First-principles data

[TPSS] fcc tungsten: total DOS at the Fermi energy = 1.404 states/eV per atom